Calculated properties

α-cristobalite SiO2(101) slab terminated by 2.4 Me3SiO and 2.4 OH groups per nm² of surface, N atom (in a molecule with no bond to the surface; bonded to 2 H and C; accepting an H bond from O) of intact adsorbed BuNH2, adsorbed at an areal density of 0.61/nm²; r2SCAN ΔSCF on r2SCAN+rVV10 geometries (remark: its lab check passed, but had no case like this; one of several forms of this termination); E_B(N 1s) (adsorbate-free surface E_vac = 0, calibrated to one experimental line) 404.12 eV
bare (0001) face of beta-Si3N4, N atom (bonded to 2 H and N) of intact adsorbed N2H4, adsorbed at an areal density of 0.67/nm²; HSE06 ΔSCF on r2SCAN+rVV10 geometries (remark: its lab check passed, but had no case like this; the surface is metastable, as it has a lower form); E_B(N 1s) (adsorbate-free surface E_vac = 0, calibrated to one experimental line) 406.44 eV; N 1s core-level shift with respect to the substrate line 3.78 eV
clean (100) surface of germanium with p(2×2) ordering of buckled dimers, N atom (in C6H18N3Zr; bonded to 2 C and Zr, and to Ge of the surface) of the adsorbed product of the step Zr(NMe2)4 → Zr(NMe2)3* + NMe2*, adsorbed at an areal density of 0.78/nm²; PBEsol ΔSCF on r2SCAN+rVV10 geometries (remark: its lab check passed, but had no case like this; the product may have lower forms); E_B(N 1s) (adsorbate-free surface E_vac = 0, calibrated to one experimental line) 404.01 eV
HfO2(-111) (monoclinic, fluorinated, F coverage 18.3 nm⁻²), N atom (bonded to 2 C and Sn; one of 2 alike) of intact adsorbed Sn(NMe2)4, adsorbed at an areal density of 0.76/nm²; HSE06 ΔSCF on r2SCAN+rVV10 geometries (remark: its lab check passed, but had no case like this; the surface is metastable, as it has a lower form; a bond of the surface opens); E_B(N 1s) (adsorbate-free surface E_vac = 0, calibrated to one experimental line) 405.73 eV
adsorbate-free cubic-phase TaN(100) with structural distortion, surface N atom (bonded to 4 Ta, and to Sn of the adsorbate; 0.3 Å above the adsorbate-free surface's top heavy atom) beside intact adsorbed Sn(NMe2)4, adsorbed at an areal density of 0.65/nm²; RPBE ΔSCF on r2SCAN+rVV10 geometries (remark: its lab check passed, but had no case like this; the thin slab distorts; the surface is metastable, as it has a lower form; the slab is probably too thin, so it may be 0.4 eV off; at best metastable, as a reacted form is lower); E_B(N 1s) (E_F = 0, calibrated to one experimental line) 397.93 eV; N 1s core-level shift with respect to the substrate line -0.52 eV
amorphous InGaZnO4 with 6.9 OH per nm², N atom (in C12H33N4Zr; bonded to H, 2 C and Zr) of reacted Zr(NEtMe)4 (turned into C12H33N4Zr (with H from the slab, on Ga and O)), coverage 0.43 per nm²; PBEsol ΔSCF on r2SCAN+rVV10 geometries (remark: its lab check passed, but had no case like this; one small patch, and a learned potential made the glass; the surface is metastable, as it has a lower form; other products may be lower); E_B(N 1s) (adsorbate-free surface E_vac = 0, calibrated to one experimental line) 404.36 eV
hydroxylated m-ZrO2(-111) at a bridging OH coverage of 4.5 nm⁻², N atom (bonded to N) of intact adsorbed N2O, adsorbed at an areal density of 0.75/nm²; HSE06 ΔSCF on r2SCAN+rVV10 geometries (remark: its lab check passed, but had no case like this; less sure, as electrons probably drifted into a level that the hole pulls down); E_B(N 1s) (adsorbate-free surface E_vac = 0, calibrated to one experimental line) 407.33 eV
bare Pd(111) surface, N atom (bonded to 2 C, and to Pd of the surface) of intact adsorbed pyridine, adsorbed at an areal density of 0.95/nm²; PBEsol ΔSCF on r2SCAN+rVV10 geometries (remark: its lab check passed, but had no case like this); E_B(N 1s) (E_F = 0, calibrated to one experimental line) 397.97 eV
amorphous Ta2O5 film with TiN(001) top and bottom electrodes, N atom (bonded to 1 Ta at 2.11 Å and 5 Ti at 2.12 to 2.18 Å; in the electrode's outer plane) in a stack; LAK ΔSCF on r2SCAN geometries (remark: atoms' shifts narrowly missed their lab check; one small model of the interface); N 1s core-electron binding energy (CEBE) from the Fermi level, with one-line calibration to experiment 397.51 eV; ΔE_B(N 1s) relative to the mean line inside the electrode 0.41 eV
hydroxylated β-Ga2O3(010), with 5.8 terminal OH and 5.8 bridging OH per nm², N atom (in H3N2; bonded to H and N, and to Ga of the surface; accepting an H bond from O) of the adsorbed product of the step OH* + N2H4 → NHNH2* + H2O, coverage 0.73 per nm²; r2SCAN ΔSCF on r2SCAN+rVV10 geometries (remark: its lab check passed, but had no case like this; the product may have lower forms); E_B(N 1s) (adsorbate-free surface E_vac = 0, calibrated to one experimental line) 403.65 eV
O-covered Ir(111) (0.25 ML, fcc sites, 2×2), N atom (in C4H11NSi; bonded to 2 C and Si, and to Ir of the surface) of reacted SiH3(NEt2) (split into C4H11NSi (on Ir and O), OH (with O from the slab, with no bond to the surface) and H (on Ir)), adsorbed at an areal density of 0.98/nm²; r2SCAN ΔSCF on r2SCAN+rVV10 geometries (remark: its lab check passed, but had no case like this; other products may be lower); E_B(N 1s) (E_F = 0, calibrated to one experimental line) 398.38 eV
TiN(111), with a full layer of NH in the places of the next N, surface N atom (bonded to H, and to C of the adsorbate; accepting 2 H bonds from N; 2.0 Å above the adsorbate-free surface's top heavy atom) beside reacted CO2 (turned into CHNO2 (with NH from the slab, on Ti)), coverage 1.08 per nm²; r2SCAN ΔSCF on r2SCAN+rVV10 geometries (remark: its lab check passed, but had no case like this; an idealized termination; other products may be lower; the hole is probably overscreened in this small cell); E_B(N 1s) (E_F = 0, calibrated to one experimental line) 397.64 eV; N 1s core-level shift with respect to the substrate line 0.42 eV; N 1s final-state shift vs. the substrate line 1.93 eV
hydroxylated α-Al2O3(0001), with 5.1 terminal OH and 5.1 bridging OH per nm², N atom (in NH4, which has no bond to the surface; bonded to 4 H; donating 5 H bonds to O) of reacted NH3 (turned into NH4 (with H from the slab, with no bond to the surface)), coverage 0.73 per nm²; PBEsol ΔSCF on r2SCAN+rVV10 geometries (remark: other products may be lower); E_B(N 1s) (adsorbate-free surface E_vac = 0, calibrated to one experimental line) 406.76 eV
clean AlN(10-10), surface N atom (bonded to 3 Al, and to C of the adsorbate; 0.1 Å above the adsorbate-free surface's top heavy atom) beside intact adsorbed CF2, adsorbed at an areal density of 1.08/nm²; HSE06 ΔSCF on r2SCAN+rVV10 geometries (remark: its lab check passed, but had no case like this; at best metastable, as a reacted form is lower); E_B(N 1s) (adsorbate-free surface E_vac = 0, calibrated to one experimental line) 402.65 eV; N 1s core-level shift with respect to the substrate line 1.52 eV
bare, unpassivated (001) surface of the C54 polymorph of TiSi2, N atom (in C6H18N3Ti; bonded to 2 C and Ti, and to Ti of the surface; one of 2 alike) of reacted TiCp(NMe2)3 (split into C6H18N3Ti (on Si and Ti) and C5H5 (on Ti)), adsorbed at an areal density of 0.64/nm²; RPBE ΔSCF on r2SCAN+rVV10 geometries (remark: its lab check passed, but had no case like this; the thin slab distorts; the surface is metastable, as it has a lower form; other products may be lower); E_B(N 1s) (E_F = 0, calibrated to one experimental line) 398.34 eV